Calculated properties

Compound  Space group  Case  Method  Hole mass (harmonic mean over directions) [m_e]
Hf₂Zr₃S₇Se₃  Cm, no. 8  2D sheet, 1L  rVV10  0.229